Simulation summary

transition-state theory on r2SCAN+rVV10 run on bare TiN(100) surface, RuO4 adsorbed on a full inhibitor layer of 1-hexyne (bound by BuCCH → C6H9* + ½ H2; 5.6 per nm²), less one molecule per cell,, 1.78 nm² cell, gas at 10 Pa (remark: not checked against measurements; its electronic state is in doubt; the adsorbed precursor is ionized, so this holds only at about one per cell; with estimated vibrations) finished: log10 of the equilibrium fractional coverage by the intact molecule at 250 °C, ignoring reactions = -2.4
transition-state theory on optB88-vdW//r2SCAN+rVV10 run on amorphous SiO2 surface with an OH density of 4.1 nm⁻², reaction O-[C3H9Si]* + Mn(iPr-amd)2 → O-Mn(iPr-amd)* + [C3H9Si]iPr-amd (Mn(iPr-amd)2 = bis(N,N'-diisopropylacetamidinato)manganese) at a full inhibitor layer of (dimethylamino)trimethylsilane (bound by SiMe3(NMe2) + H* → SiC3H9* + C2H7N; 2.8 per nm²), less one molecule per cell,, 1.45 nm² cell, gas at 10 Pa (remark: not checked against measurements; a higher saddle may lie on the way; an unconfirmed saddle; crowded by its periodic images; one patch of a glass that a learned potential made; the slab has a lower form; with estimated vibrations) finished: log10(k/s⁻¹) from the adsorbed state at 250 °C = -18.0